{"formula": "amorphous InGaZnO4 (cooled at 270 K/ps)", "case": "In atom (bonded to 5 O; 3.55 Å from the defect) at an O vacancy (charge 0; the missing O was bonded to 2 In and 1 Ga; nearest metals Ga at 1.6 Å, In at 1.7 Å, In at 2.5 Å, In at 3.5 Å and In at 3.5 Å)", "xc": "r2SCAN meta-GGA", "remark": "such values missed their lab check, which had only other elements; a learned potential made the glass", "¹¹⁵In nuclear quadrupole coupling constant (C_Q) [MHz]": 171, "quadrupolar asymmetry parameter η_Q": 0.88}